- tetragonal PbClF(001) on a tetragonal BaTiO3(100) substrate: r²SCAN+rVV10 with HSE06 band edges valence offset (film less substrate) -1.31 eV, conduction offset (film less substrate) -0.311 eV
- tetragonal BaTiO3(110) on an orthorhombic NiFe2O4(100) [spinel (110)] substrate: r²SCAN+rVV10 with HSE06 band edges valence offset (film less substrate) -0.890 eV, conduction offset (film less substrate) -0.118 eV
- hexagonal MoSe2(0001) on a trigonal Ge2Sb2Te5(0001) substrate: r²SCAN+rVV10 with HSE06 band edges valence offset (film less substrate) -0.528 eV, conduction offset (film less substrate) 0.540 eV
- hexagonal LiO(11-20) on a cubic GaP(110) substrate: r²SCAN+rVV10 with HSE06 band edges valence offset (film less substrate) -1.37 eV, conduction offset (film less substrate) 0.779 eV
- F-43m CdS(110) on Pnma LaScO3(001): r²SCAN+rVV10 with HSE06 band edges valence offset (film less substrate) 0.820 eV, conduction offset (film less substrate) -2.91 eV
- rhombohedral NaHoS2(10-14) on a cubic BaO(100) substrate: r²SCAN+rVV10 with HSE06 band edges (remark: 4f levels left out) valence offset (film less substrate) 1.29 eV, conduction offset (film less substrate) 1.17 eV
- trigonal CaMg2Sb2(0001) on a trigonal Mg3Sb2(10-11) substrate, lattice match 2: r²SCAN+rVV10 with HSE06 band edges valence offset (film less substrate) -0.290 eV, conduction offset (film less substrate) 0.367 eV
- P-3m1 La2O3(0001) on P4/nmm SrTiN2(001): r²SCAN+rVV10 with HSE06 band edges valence offset (film less substrate) -2.31 eV, conduction offset (film less substrate) 1.05 eV